DFT results

SevenNet-0 (machine-learned potential) predicts that AgMg$_2$EuSi (I4mm) has a V/N of 23.0 Å³ per atom.
PET-OMat-S+D3(BJ) (machine-learned potential) predicts that In2SSeTe (Pm) has a V/N of 28.3 Å³ per atom.
HSE06 gives AlPd$_4$U (F$\bar{4}$3m) (remark: doubtful: a missing or small moment may come from starting with too little spin, or none) a ΔH$_f$ of -0.51 eV/atom.
MS1 predicts that LiLuPtGe (F-43m) has a V/N of 16.2 Å³ per atom.
HISS gives strontium iron niobate (Sr$_2$FeNbO$_6$) (C2/m) (remark: not the ground state) a largest atomic spin magnetic moment of 4.250 μB.
CHGNet 0.3.0 (machine-learned potential) gives NaLiBa2Nb4O12 (I4/mmm) (at 6 GPa) a V/N of 12.8 Å³ per atom.
LMBJ gives GaBiCl$_6$ (R$\bar{3}$) a theoretical energy band gap of 3.58 eV.
HSE06 gives Cd$_2$Li$_2$TlRbTe$_4$ (C222) a ΔH$_f$ of -0.84 eV/atom.